Simulation summary

tetragonal InPd₂SiSr (No. 129), point defect Ca_Sr, dopant: Ca, 12.5% / r2SCAN / density of states N(E) averaged over approximately EF ± 0.4 eV: 0.490 states/eV per atom
Hf6TiC5N2 (Cm) / r²SCAN+SOC / density of states N(E) averaged over approximately EF ± 0.4 eV: 0.181 states/eV per atom
tetragonal NiRh₂Ta (No. 139), neutral point defect V_Ta, 32-atom simulation cell / r2SCAN / density of states N(E) averaged over approximately EF ± 0.4 eV: 1.078 states/eV per atom
monoclinic AuLa₂Rh₂ (No. 10) / LDA (VWN) / density of states N(E) averaged over approximately EF ± 0.4 eV: 0.623 states/eV per atom
tetragonal AgHfPd₂ (No. 123), point defect Ta_Hf, 1/8 substitution / rev-vdW-DF2 / density of states N(E) averaged over approximately EF ± 0.4 eV: 0.420 states/eV per atom
tetragonal FeGe₂RuSr (No. 119), point defect Ga_Ge, dopant: Ga, 25% / r2SCAN / density of states N(E) averaged over approximately EF ± 0.4 eV: 0.485 states/eV per atom / spin polarization near the Fermi level: -18.95 % / total spin moment per cell: 4.524 μ_B / highest spin magnetic moment among all atomic sites: 2.531 μ_B
tetragonal InRh₂Zr₂ (No. 127) / BEEF-vdW / density of states N(E) averaged over approximately EF ± 0.4 eV: 0.688 states/eV per atom
Co2ZrSi2 (I4/mmm), Cd substituting for Si, 1 in 10 / r²SCAN+SOC / density of states N(E) averaged over approximately EF ± 0.4 eV: 0.521 states/eV per atom